We ran r2SCAN+U on NiCoFeO4 (#74) (at 600 K) and found that its lattice thermal conductivity κL is 17 W/(m K), its isotopically pure lattice thermal conductivity is 17 W/(m K), its κ_lat (grain size 100 nm) is 9.9 W/(m K), its phononic thermal diffusivity is 4.3 mm²/s, its isochoric heat capacity Cv is 3.87 MJ/(m³ K) and its heat-capacity-weighted phonon–phonon linewidth in per cent of frequency is 1.4.
When CuIn5Se8 (#111) (at 600 K) is calculated with r2SCAN+rVV10, the lattice thermal conductivity κL is 1.5 W/(m K), the isotopically pure lattice thermal conductivity is 1.5 W/(m K), the κ_lat (grain size 100 nm) is 1.1 W/(m K), the phononic thermal diffusivity is 0.99 mm²/s, the isochoric heat capacity Cv is 1.49 MJ/(m³ K) and the heat-capacity-weighted phonon–phonon linewidth in per cent of frequency is 3.8.
When Zn2Fe3VO8 (C2/m) is calculated with r2SCAN+U, the V a-axis RMS displacement at 298 K is 0.059 Å, the root-mean-square displacement of vanadium atoms along b at 298 K is 0.068 Å, the V c-axis RMS displacement at 298 K is 0.061 Å, the O a-axis RMS displacement at 298 K is 0.072 Å, the root-mean-square displacement of oxygen atoms along b at 298 K is 0.071 Å and the O c-axis RMS displacement at 298 K is 0.071 Å.
When electrons in YPtSb (F-43m) is calculated with r2SCAN + SOC (remark: The undoped crystal's own electrons and holes change the coefficient by 10 μV/K or more up to 10¹⁸ per cm³ at 600 K and up to 10¹⁹ at 900 K, and the second set's often at heavier doping and lower temperature too. Those values, of which some even have their sign reversed, hang on the gap, and on giving electrons and holes the same relaxation time. HSE06 gives these bands a gap of 0.58 eV), the largest ratio of power factor to scattering time at 300 K is 22 ×10¹⁰ W/(m K² s), the largest ratio of power factor to scattering time at 600 K is 71 ×10¹⁰ W/(m K² s) and the largest ratio of power factor to scattering time at 900 K is 120 ×10¹⁰ W/(m K² s).
When V2SiO5 (#70) is calculated with PBEsol+U, the vibrational frequency with the highest IR intensity is 909 cm-1, the integrated IR intensity (strongest peak) is 1571 km/mol, the total intensity of the IR-active modes is 7990 km/mol and the highest polar longitudinal optical phonon frequency is 1027 cm-1.
We ran r²SCAN on MgRhB (#180) and found that its electrical resistivity along the a axis at 300 K is 110 μΩ·cm and its ρ (I ∥ c) at 300 K is 160 μΩ·cm.
When mobile holes (h⁺) in BaCu2O2 (#141) is calculated with r2SCAN + SOC, the thermopower S with 1e+18 carriers/cm³ at 900 K is 774 uV/K, the thermopower S with 1e+19 carriers/cm³ at 900 K is 577 uV/K, the thermopower S with 1e+20 carriers/cm³ at 900 K is 381 uV/K and the thermopower S with 1e+21 carriers/cm³ at 900 K is 204 uV/K.
When Sr2Mg(BO3)2 (C2/m) is calculated with r²SCAN, the one-dimensional r.m.s. amplitude of vibration of strontium atoms at 0 K is 0.040 Å, the one-dimensional r.m.s. amplitude of vibration of magnesium atoms at 0 K is 0.050 Å, the one-dimensional r.m.s. amplitude of vibration of boron atoms at 0 K is 0.051 Å and the one-dimensional r.m.s. amplitude of vibration of oxygen atoms at 0 K is 0.058 Å.
We ran HSE on Ba2Ca(BO3)2 (#12) and found that its high-frequency dielectric constant is 3.10, its refr. index is 1.76, its birefringence Δn is 0.104, its R (below Eg) is 0.076 and its electronic part of the polarisability (αel) is 15.0 Å³ per formula unit.
When NaSr3Be3(BO3)3F4 (#160) is calculated with r²SCAN, the specific isochoric heat capacity cv at T = 298 K is 0.670 J/(g K).
We ran r2SCAN + SOC on mobile holes (h⁺) in LiHSO4 (#14) (remark: The holes are so heavy that they may hop rather than move in bands, which the calculation assumes) and found that its largest ratio of power factor to scattering time at 300 K is 12 ×10¹⁰ W/(m K² s), its largest ratio of power factor to scattering time at 600 K is 13 ×10¹⁰ W/(m K² s) and its largest ratio of power factor to scattering time at 900 K is 12 ×10¹⁰ W/(m K² s).
When CdMoTeO6 (P-421m) is calculated with r²SCAN (remark: signs depend on the cell's orientation), the d14 (SHG) is 5.64 pm/V.
We ran r2SCAN+U and HSE06 on Cs2MnF6 (#225) and found that its vibrational frequency with the highest IR intensity is 614 cm-1, its integrated IR intensity (strongest peak) is 1284 km/mol, its total intensity of the IR-active modes is 1590 km/mol and its highest polar longitudinal optical phonon frequency is 660 cm-1.
We ran r2SCAN+rVV10 on AlPS4 (P-42c) and found that its phonon cutoff frequency is 599 cm-1, its zone-center wavenumber νLO of the highest longitudinal mode is 599 cm-1, its mean phonon frequency is 291 cm-1, its Debye temperature from the mean phonon frequency is 558 K, its widest gap in the phonon density of states is 26 cm-1 and its zero-point vibrational energy (ZPVE) is 54.1 meV/atom.
When electrons in hexagonal antiperovskite Ba3SbN (P63/mmc) is calculated with HSE06 + SOC, the thermopower S with 1e+18 carriers/cm³ at 300 K is -433 uV/K, the thermopower S with 1e+19 carriers/cm³ at 300 K is -246 uV/K, the thermopower S with 1e+20 carriers/cm³ at 300 K is -97 uV/K and the thermopower S with 1e+21 carriers/cm³ at 300 K is -45 uV/K.
We ran HSE06 + SOC on mobile holes (h⁺) in Ba2Ge5N8 (#31) and found that its largest ratio of power factor to scattering time at 300 K is 23 ×10¹⁰ W/(m K² s), its largest ratio of power factor to scattering time at 600 K is 31 ×10¹⁰ W/(m K² s) and its largest ratio of power factor to scattering time at 900 K is 35 ×10¹⁰ W/(m K² s).